At the DFT (r2SCAN) level, an In atom (bonded to 5 O; 3.06 Å from the defect) at interstitial H (charge -1; as H on metal; nearest metals In at 1.8 Å, Ga at 2.8 Å, In at 3.1 Å, In at 3.1 Å and Zn at 3.2 Å) in amorphous InGaZnO4 with a low mass density of 4.75 g cm⁻³ (remark: such values missed their lab check, which had only other elements; a learned potential made the glass; usually not the lowest form at this charge) shows a ¹¹⁵In NQCC (C_Q) of -266 MHz and an EFG asymmetry parameter η of 0.73.
According to DFT (r2SCAN), an In atom (bonded to 5 O and 1 H; to 6 O without the defect; 2.05 Å from the defect) at interstitial H (charge -1; as H on metal; nearest metals In at 1.8 Å, In at 2.0 Å, Ga at 3.3 Å, Ga at 3.4 Å and Ga at 3.5 Å) in amorphous indium-gallium oxide (3:1 In:Ga) (remark: such values missed their lab check, which had only other elements; a learned potential made the glass; usually not the lowest form at this charge; includes a lasting rearrangement of the glass) has a ¹¹⁵In NQCC (C_Q) of -132 MHz and an EFG asymmetry parameter η of 0.85.
At the HSE06 on r2SCAN geometries level, an In atom (bonded to 6 O; 3.69 Å from the defect) at interstitial H (charge -1; as H on metal; nearest metals In at 1.8 Å, Zn at 1.8 Å, In at 2.8 Å, Zn at 2.8 Å and Zn at 3.0 Å) in amorphous phase of In-Ga-Zn-O with 3:1:2 cation stoichiometry (remark: such values missed their lab check, which had only other elements; a learned potential made the glass; usually not the lowest form at this charge; includes a lasting rearrangement of the glass) shows a ¹¹⁵In NQCC (C_Q) of -69 MHz.
According to LAK on r2SCAN geometries, an In atom (neighbours O at 2.12, 2.15, 2.18, 2.21 and 2.26 Å; H at 1.91 Å; nearest metal In at 3.23 Å; 1.91 Å from the defect) at an O vacancy holding one H (charge +1; as H on metal; the missing O was bonded to 4 In; nearest metals In at 1.9 Å, In at 2.2 Å, In at 2.3 Å, In at 2.5 Å and In at 3.7 Å) in In2O3 in the amorphous state (remark: such values missed their lab check, which had only other elements; a learned potential made the glass) has a ¹¹⁵In NQCC (C_Q) of 100 MHz and an EFG asymmetry parameter η of 0.15.
According to DFT (r2SCAN), an In atom (bonded to 5 O; 3.11 Å from the defect) at interstitial H (charge +1; as a hydroxyl; nearest metals Zn at 2.4 Å, In at 2.6 Å, Ga at 2.7 Å, In at 3.1 Å and In at 3.1 Å) in amorphous In-Ga-Zn oxide (In:Ga:Zn = 3:1:1) (remark: such values missed their lab check, which had only other elements; a learned potential made the glass) has a ¹¹⁵In NQCC (C_Q) of 283 MHz and an EFG asymmetry parameter η of 0.79.
According to DFT (r2SCAN), an In atom (neighbours O at 2.04, 2.09, 2.09 and 2.12 Å; nearest metal Zn at 3.02 Å; 2.4 Å from the defect) at an O vacancy (charge +2; the missing O was bonded to 2 In and 2 Zn; nearest metals Zn at 2.0 Å, Zn at 2.4 Å, In at 2.4 Å, In at 2.7 Å and Zn at 3.0 Å) in amorphous phase of In-Ga-Zn-O with 5:1:6 cation stoichiometry (remark: such values missed their lab check, which had only other elements; a learned potential made the glass) has a ¹¹⁵In NQCC (C_Q) of -310 MHz and an EFG asymmetry parameter η of 0.76.
According to LAK on r2SCAN geometries, an In atom (bonded to 6 O; 3.30 Å from the defect) at interstitial H (charge -1; as a hydroxyl; nearest metals Zn at 2.3 Å, Zn at 2.5 Å, In at 2.7 Å, In at 2.9 Å and In at 2.9 Å) in amorphous indium-zinc oxide (2:1 In:Zn) (remark: such values missed their lab check, which had only other elements; a learned potential made the glass; it may ionize in a larger cell; metals trap two of the electrons, and in HSE06 such forms are almost never as stable as charge +1; includes a lasting rearrangement of the glass) has a ¹¹⁵In NQCC (C_Q) of 253 MHz.
According to HSE06 on r2SCAN geometries, an In atom (bonded to 5 O; 3.32 Å from the defect) at interstitial H (charge -1; as H on metal; nearest metals In at 1.8 Å, In at 1.8 Å, In at 3.2 Å, In at 3.3 Å and In at 3.5 Å) in amorphous In-Ga-Zn oxide (In:Ga:Zn = 10:1:1) (remark: such values missed their lab check, which had only other elements; a learned potential made the glass; usually not the lowest form at this charge; includes a lasting rearrangement of the glass; the sign means little, as η is near 1) has a ¹¹⁵In NQCC (C_Q) of -169 MHz.
According to HSE06 on r2SCAN geometries, an In atom (neighbours O at 2.03, 2.10, 2.25 and 2.26 Å; H at 1.85 Å; nearest metal Zn at 3.10 Å; 1.85 Å from the defect) at an O vacancy holding one H (charge +1; as H on metal; the missing O was bonded to 3 In and 1 Zn; nearest metals In at 1.9 Å, In at 2.5 Å, In at 2.5 Å, Zn at 2.6 Å and In at 3.3 Å) in amorphous phase of In-Ga-Zn-O with 5:1:3 cation stoichiometry (remark: such values missed their lab check, which had only other elements; a learned potential made the glass; includes a lasting rearrangement of the glass) has a ¹¹⁵In NQCC (C_Q) of -289 MHz and an EFG asymmetry parameter η of 0.46.
At the DFT (r2SCAN) level, an In atom (bonded to 5 O at 2.07 to 2.20 Å) in amorphous phase of In-Ga-Zn-O with 4:2:3 cation stoichiometry (pristine, quenched model 6) (remark: such values missed their lab check, which had only other elements; a learned potential made the glass) shows a ¹¹⁵In NQCC (C_Q) of 244 MHz and an EFG asymmetry parameter η of 0.17.
According to HSE06 on r2SCAN geometries, an In atom (bonded to 5 O at 2.06 to 2.16 Å) in amorphous In-Ga-Zn oxide (In:Ga:Zn = 1:2:1) (defect-free, quenched sample 2) (remark: such values missed their lab check, which had only other elements; a learned potential made the glass) has a ¹¹⁵In NQCC (C_Q) of 161 MHz.
At the HSE06 on r2SCAN geometries level, an In atom (with a share of the trapped electrons; neighbours O at 2.05, 2.10, 2.17 and 2.28 Å; nearest metal In at 2.76 Å; 2.39 Å from the defect) at an O vacancy holding one H (charge -1; as H on metal; the missing O was bonded to 1 In and 2 Zn; nearest metals Zn at 1.9 Å, Zn at 2.2 Å, In at 2.4 Å, In at 2.8 Å and Zn at 3.1 Å) in amorphous phase of In-Ga-Zn-O with 2:1:3 cation stoichiometry (remark: such values missed their lab check, which had only other elements; a learned potential made the glass; it may ionize in a larger cell; metals trap two of the electrons, and in HSE06 such forms are almost never as stable as charge +1) shows a ¹¹⁵In NQCC (C_Q) of 322 MHz and an EFG asymmetry parameter η of 0.55.
According to HSE06 on r2SCAN geometries, an In atom (bonded to 5 O; 3.25 Å from the defect) at interstitial H (charge +1; as a hydroxyl; nearest metals Zn at 2.3 Å, Ga at 2.4 Å, Zn at 2.9 Å, Zn at 3.0 Å and In at 3.0 Å) in amorphous phase of In-Ga-Zn-O with 2:1:1 cation stoichiometry (remark: such values missed their lab check, which had only other elements; a learned potential made the glass; the structure isn't a minimum in HSE06) has a ¹¹⁵In NQCC (C_Q) of -389 MHz.
At the HSE06 on r2SCAN geometries level, an In atom (with a share of the trapped electrons; neighbours O at 2.12, 2.16 and 2.19 Å; nearest metal Zn at 2.78 Å; 2.99 Å from the defect) at interstitial H (charge -1; as a hydroxyl; nearest metals Zn at 2.5 Å, In at 2.6 Å, In at 2.8 Å, In at 2.9 Å and In at 2.9 Å) in amorphous indium-zinc oxide (5:1 In:Zn) (remark: such values missed their lab check, which had only other elements; a learned potential made the glass; it may ionize in a larger cell; metals trap two of the electrons, and in HSE06 such forms are almost never as stable as charge +1; includes a lasting rearrangement of the glass) shows a ¹¹⁵In NQCC (C_Q) of -277 MHz and an EFG asymmetry parameter η of 0.12.
At the DFT (r2SCAN) level, an In atom (bonded to 5 O; to 6 O without the defect; 2.43 Å from the defect) at an O vacancy (charge 0; the missing O was bonded to 2 In and 1 Ga; nearest metals Ga at 1.6 Å, In at 1.9 Å, In at 2.4 Å, Ga at 3.0 Å and Ga at 3.4 Å) in amorphous indium-gallium oxide (1:2 In:Ga) (remark: such values missed their lab check, which had only other elements; a learned potential made the glass) shows a ¹¹⁵In NQCC (C_Q) of -129 MHz and an EFG asymmetry parameter η of 0.12.
According to LAK on r2SCAN geometries, an In atom (neighbours O at 2.05, 2.11, 2.16 and 2.19 Å; H at 1.87 Å; nearest metal Zn at 3.07 Å; 1.87 Å from the defect) at an O vacancy holding two H (charge 0; as two H on metals; the missing O was bonded to 3 In and 1 Ga; nearest metals Ga at 1.9 Å, In at 2.3 Å, In at 2.6 Å, In at 2.6 Å and Ga at 3.3 Å) in amorphous phase of In-Ga-Zn-O with 2:1:2 cation stoichiometry (remark: such values missed their lab check, which had only other elements; a learned potential made the glass) has a ¹¹⁵In NQCC (C_Q) of 227 MHz and an EFG asymmetry parameter η of 0.56.
At the DFT (r2SCAN) level, an In atom (bonded to 6 O; 2.69 Å from the defect) at interstitial H (charge +1; as a hydroxyl; nearest metals In at 2.4 Å, In at 2.6 Å, In at 2.7 Å, Zn at 2.7 Å and In at 3.1 Å) in amorphous phase of In-Ga-Zn-O with 4:1:1 cation stoichiometry (remark: such values missed their lab check, which had only other elements; a learned potential made the glass) shows a ¹¹⁵In NQCC (C_Q) of 314 MHz and an EFG asymmetry parameter η of 0.63.
According to DFT (r2SCAN), an In atom (bonded to 5 O; 2.97 Å from the defect) at interstitial H (charge -1; as a hydroxyl; nearest metals Zn at 2.5 Å, In at 2.7 Å, Ga at 2.8 Å, In at 2.8 Å and In at 3.0 Å) in amorphous phase of In-Ga-Zn-O with 1:3:2 cation stoichiometry (remark: such values missed their lab check, which had only other elements; a learned potential made the glass; metals trap two of the electrons, and in HSE06 such forms are almost never as stable as charge +1; includes a lasting rearrangement of the glass) has a ¹¹⁵In NQCC (C_Q) of 256 MHz and an EFG asymmetry parameter η of 0.50.